Simulation summary

formula; system; theory; remark; electric quadrupole interaction constant C_Q(⁶⁷Zn) [MHz]
low-density amorphous InGaZnO4 (5.24 g/cm³); "Zn atom (bonded to 3 O; to 4 O without the defect; 2.79 Å from the defect) at an O vacancy holding one H (charge -1; as H on metal; the missing O was bonded to 1 In and 2 Zn; nearest metals Zn at 1.9 Å, In at 2.4 Å, Zn at 2.8 Å, Ga at 3.2 Å and Ga at 3.4 Å)"; LAK on r2SCAN geometries; "such values missed their lab check; a learned potential made the glass; metals trap two of the electrons, and in HSE06 such forms are almost never as stable as charge +1"; 53.0